With HSE06 on r2SCAN geometries, we obtain for an O atom (bonded to 4 In at 2.11 to 2.30 Å) in amorphous indium gallium zinc oxide with an atomic ratio of In:Ga:Zn = 3:1:2 (defect-free, quenched sample 5) (remark: such values missed their lab check; a learned potential made the glass) a quadrupole coupling C_Q of ¹⁷O of -3.13 MHz. With transition-state theory on r2SCAN+rVV10, we obtain for the reaction Si2H6(g) → Si2H5* + H* (dissociative adsorption) at the two atoms of one dimer (bare Si and bare Si) on clean Si(001)-(2×1) with one Ga atom in the nearest equivalent top-layer site not bonded to the reaction site (2.36 nm² cell) (remark: this method missed its lab check on barriers) a log10 of the rate of crossing the barrier in s⁻¹ (from the gas at 1 Torr, per free site, 400 °C) of 3.7, a log10 of the rate of crossing the barrier in s⁻¹ (from the gas at 1 Torr, per free site, 600 °C) of 3.2, a log10 of the rate of crossing the barrier in s⁻¹ (from the gas at 1 Torr, per free site, 800 °C) of 2.8, a log10 of the rate of crossing the barrier in s⁻¹ (from the gas at 1 Torr, per free site, 1000 °C) of 2.7, a log10 of the rate constant of crossing the barrier in s⁻¹ (from the adsorbed state, 400 °C) of 10.3 and a log10 of the rate constant of crossing the barrier in s⁻¹ (from the adsorbed state, 600 °C) of 10.5. With ωB97M-V/C-PCM//B3LYP-D4, we obtain for aqueous Al-O scission with H2O2 as the etching species (no O-O cleavage, Al(OH)2(H2O)-OAl(OH)2(H2O) cluster for Al2O3) (3 further explicit waters, etchant at 1 mol/L, a path on which the metal first binds the new group) (remark: this method missed its lab check; the metal has fewer neighbors than in many solids, so may react far more easily than its film; the metal may hold too few waters; ωB97M-V's barriers on metals are below measured ones; forms with a further bridge, which can be much lower, were left out) a Gibbs energy barrier at 25 °C (largest rise from the reactants or any minimum reached first) of 69.3 kJ/mol and a log10 of the Eyring rate per bond in s⁻¹ (25 °C, 1 mol/L of etchant) of 0.6. With RPBE, we obtain for the (30-32)[1-210] symmetric tilt grain boundary in AlB2-type TiB2 (remark: not checked against measurements; the cut leaves faces that lie above the crystal's plain ones) a work of separation of 5.82 J/m². With PBE0-D3(BJ)//ωB97X-D3(BJ), we obtain for the gas-phase ion-pair formation e⁻ + Zr(iPr)Cl3 → ZrCl3⁻ + iPr⁺ + e⁻ (remark: not checked against measurements; a ground state's spin is unsure) a thermochemical threshold energy at 0 K of 8.68 eV. With rev-vdW-DF2//r2SCAN+rVV10, we obtain for the reaction C6H11O* + H2 → C6H12O + H* at a full inhibitor layer of 3-hexyne (bound by hexyne + H* → C6H11*; 2.8 per nm²) on Cu2O(100) slab with 5.6 bridge-bonded OH per nm² (native Cu oxide model) (1.43 nm² cell) (remark: r2SCAN+rVV10 missed its lab check on layers' densities and losses) a reaction energy (from the separated reactants to the separated products) of 0.57 eV. Calculations on La on Hf's site next to interstitial H in HfZrO4 in Pc (an ordered alloy, in its lowest form at each charge) with r2SCAN (remark: not checked against measurements) yield a lowest principal value of the elastic dipole (positive if it expands the crystal) (charge -2, Fermi level at the valence band top) of 14.8 eV, a middle principal value of the elastic dipole (positive if it expands the crystal) (charge -2, Fermi level at the valence band top) of 19.4 eV and a highest principal value of the elastic dipole (positive if it expands the crystal) (charge -2, Fermi level at the valence band top) of 32.9 eV. Calculations on Re on Ga's site in wurtzite GaN in P63mc (net spin 2 μB at charge +2 and 1 μB at charge +1) with HSE06 (remark: such energies were too low in their lab check) yield a vertical emission energy if radiative (electron capture at charge +2) of 0.64 eV, a vertical photoionization energy (electron release from charge +1) of 1.77 eV, a vertical emission energy if radiative (hole capture at charge +1) of 1.44 eV and a vertical photoionization energy (hole release from charge +2) of 2.57 eV. Calculations on a Cl atom (bonded to Hf; one of 4 alike) of intact adsorbed HfCl4 on (10-10) face of beta-Si3N4 bearing 4.5 NH2 and 4.5 NH species per square nanometre (coverage 0.76 per nm²) with HSE06 ΔSCF on r2SCAN+rVV10 geometries (remark: its lab check passed, but had no case like this) yield a core-level Cl 2p3/2 binding energy (from the vacuum level of the adsorbate-free surface, calibrated to one measured line) of 202.62 eV. Calculations on the aqueous cleavage of the Si-O bond of Si(OH)3-OSiF3 (a cluster model of SiO2) by HF (3 further explicit waters, etchant at 1 mol/L, an alternative to the lowest path found, associative path) with r2SCAN-D4/SMD//B3LYP-D4 (remark: this method missed its lab check) yield a Gibbs energy barrier at 25 °C (largest rise from the reactants or any minimum reached first) of 39.6 kJ/mol. Calculations on a regular Si-O bond near the interface of SiO2 on the polar faces of 4H-SiC (0.1 Å into the amorphous SiO2 from interface 1, the Si face, (0001), of 4H-SiC against SiO2, total charge 0, reaction: Si-O + H2O → Si-OH + H-O) with r2SCAN (remark: one path at one site in one model; the bonds that change differ from those named; not checked against measurements) yield a reaction energy (final less initial state) of 5.04 eV. With HSE06 on r2SCAN geometries, we obtain for an O atom (bonded to 4 In; 3.84 Å from the defect) at an O vacancy (charge +2; the missing O was bonded to 4 In; nearest metals In at 2.3 Å, In at 2.5 Å, In at 2.6 Å, In at 2.7 Å and Zn at 3.2 Å) in In-Zn-O in the amorphous phase (In:Zn at. ratio 5:1) (remark: such values missed their lab check; a learned potential made the glass) a quadrupole coupling C_Q of ¹⁷O of -3.30 MHz. With DLPNO-CCSD(T)/CBS//B3LYP-D4 plus ωB97M-V/SMD solvation, we obtain for the aqueous-phase F⁻ attack that cleaves the Si–N bond of the SiN_x model cluster SiF3-NH2 (3 further explicit waters, etchant at 1 mol/L, associative path) (remark: this method missed its lab check) a Gibbs energy of the product complex relative to the separated reactants (25 °C) of -46.0 kJ/mol. With PBE0-D3(BJ)//ωB97X-D3(BJ), we obtain for gaseous YF (name: yttrium monofluoride) an adiabatic ionization energy of 6.47 eV. With PBE0-D3(BJ), we obtain for the gas-phase reaction cyclo[C(CH2CH3)CH2CH2CHCHCH] → cyclo[C(CH2)CH2CH2CHCHCH] + CH3 a reaction enthalpy at 298 K of 273.5 kJ/mol and a reaction entropy at 298 K and 1 bar of 167 J/(mol K). Calculations on the second intermediate in the aqueous cleavage of the Si-O bond of Si(OSiH3)2(OH)-OSiH3 (a cluster model of SiO2) by water (helped by H2SO4) (3 further explicit waters, etchant at 1 mol/L, its parts already together, associative path; at this point: adduct) with B3LYP-D4/C-PCM yield a Si-O distance (bond to the leaving group) of 1.897 Å. Calculations on an O atom (bonded to 1 Ga and 2 Zn; to 1 Ga and 3 Zn without the defect; 1.86 Å from the defect) at interstitial H (charge +1; as a hydroxyl; nearest metals Zn at 2.2 Å, Ga at 2.4 Å, Zn at 2.6 Å, Zn at 2.7 Å and In at 2.7 Å) in amorphous InGaZnO4 generated with a cooling rate of 270 K/ps with HSE06 on r2SCAN geometries (remark: such values missed their lab check; a learned potential made the glass) yield a quadrupole coupling C_Q of ¹⁷O of -5.26 MHz. Calculations on interstitial B in 4H-SiC in P63mc (4H polytype, charge +3, C3v symmetry) with RPBE at r2SCAN's lattice yield a mean distance from B to 4 C neighbours (for the defect's B) of 1.747 Å. With RPBE//rev-vdW-DF2, we obtain for the dissociation of adsorbed Al(CH3CH(CH2)CH3)2I into adsorbed Al(CH3CH(CH2)CH3)I and CH3CH(CH2)CH3 on Al-terminated Al3Ti(110) (remark: no saddle, as the path falls straight to the products) an energy of the proposed path's top above the adsorbed reactant of 0.01 eV and an energy of the proposed path's top relative to the gas-phase reactant of -0.02 eV. With HSE06, we obtain for the fluorine–nitrogen complex (F(O)–N(O)) in θ-alumina (in its lowest form at each charge) (remark: not checked against measurements) a lowest principal value of the elastic dipole (positive if it expands the crystal) (charge -2, Fermi level at the valence band top) of 8.4 eV, a middle principal value of the elastic dipole (positive if it expands the crystal) (charge -2, Fermi level at the valence band top) of 12.8 eV and a highest principal value of the elastic dipole (positive if it expands the crystal) (charge -2, Fermi level at the valence band top) of 14.8 eV. Calculations on the band of the rock of CH2 bonded to C and N (mixed with the rock of CH3 bonded to C; the lower in wavenumber of 2 such; 2 modes per cell) at the reacting site after the step O-H* + Hf(NEtMe)4 → O-Hf(NEtMe)3* + HNEtMe on Ge(100)-2×1 saturated with one OH and one H per dimer (OH groups aligned on one side of the row) (1.3 nm² cell) with r2SCAN+rVV10 (remark: not checked against measurements; this method's intensities are noisy on Si and Ge, and weak ones by twofold or more; the product may have lower forms) yield an infrared intensity (per cell, field normal to the surface) of 2.5 km/mol. With r2SCAN+rVV10//rev-vdW-DF2, we obtain for CHC adsorbed on O-precovered Mo(110) with 10.7 O atoms per nm² (1.12 nm² cell) (remark: the same calculation in rev-vdW-DF2 missed its lab check on clean surfaces; the layer has a lower arrangement that the search missed) a formation energy (against CH4(g) and H2(g)) of 2.34 eV and a change in adsorption energy from the clean surface (positive if weaker) of 1.16 eV. Calculations on the aqueous cleavage of the Si-O bond of Si(NHSiH3)2(OH)-OSiH3 (a cluster model of silicon oxynitride) by H3PO4 (3 further explicit waters, etchant at 1 mol/L, associative path) with ωB97M-V/SMD//B3LYP-D4 (remark: this method missed its lab check; the change with temperature is unreliable) yield a Gibbs energy barrier at 80 °C (largest rise from the reactants or any minimum reached first) of 73.3 kJ/mol, a log10 of the Eyring rate per bond in s⁻¹ (80 °C, 1 mol/L of etchant) of 2.0, a Gibbs energy barrier at 160 °C (largest rise from the reactants or any minimum reached first) of 93.3 kJ/mol and a log10 of the Eyring rate per bond in s⁻¹ (160 °C, 1 mol/L of etchant) of 1.7. Calculations on wurtzite ZnO with Mg on 50% of the cation sites ((0001) film at -1% biaxial strain, one quasi-random Zn24Mg24O48 cell) with LDA (remark: not checked against measurements) yield an electromechanical coupling kt² of 11.6 %.